Calculated properties

gaseous AgCl, name: silver monochloride by ωB97X-D3(BJ) → Hirshfeld charge on the Ag atom 0.43 e, Hirshfeld charge on the Cl atom -0.43 e
gaseous AgCl(CO)⁻, doublet, anion of: carbonylchlorosilver by ωB97X-D3(BJ) → Hirshfeld charge on the Ag atom 0.09 e, Hirshfeld charge on the Cl atom -0.57 e, Hirshfeld charge on the carbonyl ligand -0.51 e, Hirshfeld spin population on the Ag atom 0.23, Hirshfeld spin population on the Cl atom 0.03, Hirshfeld spin population on the carbonyl ligand 0.74
gaseous AgF2, name: silver difluoride by ωB97X-D3(BJ) → Hirshfeld charge on the Ag atom 0.79 e, Hirshfeld charge on each F atom -0.40 e, Hirshfeld spin population on the Ag atom 0.75, Hirshfeld spin population on each F atom 0.12
gaseous AgCl(C2H4)⁺, doublet, cation of: chloro(ethylene)silver by ωB97X-D3(BJ) → Hirshfeld charge on the Ag atom 0.52 e, Hirshfeld charge on the Cl atom 0.22 e, Hirshfeld charge on the ethylene ligand 0.26 e, Hirshfeld spin population on the Ag atom 0.07, Hirshfeld spin population on the Cl atom 0.93, Hirshfeld spin population on the ethylene ligand 0.00
gaseous Ag(CO)⁺, singlet, cation of: carbonylsilver by ωB97X-D3(BJ) → Hirshfeld charge on the Ag atom 0.78 e, Hirshfeld charge on the carbonyl ligand 0.22 e
gaseous AgBr⁺, doublet, cation of: silver monobromide by ωB97X-D3(BJ) → Hirshfeld charge on the Ag atom 0.71 e, Hirshfeld charge on the Br atom 0.29 e, Hirshfeld spin population on the Ag atom 0.04, Hirshfeld spin population on the Br atom 0.96
gaseous AgS⁺, triplet, cation of: silver monosulfide by ωB97X-D3(BJ) → Hirshfeld charge on the Ag atom 0.68 e, Hirshfeld charge on the S atom 0.33 e, Hirshfeld spin population on the Ag atom 0.10, Hirshfeld spin population on the S atom 1.90